Substitutional Cr in Cu (Fm-3m, No. 225) was studied in RPBE + defect scattering theory (remark: the functionals differ widely), where its specific residual resistivity (dilute limit) equals 3.47 μΩ cm per at.%.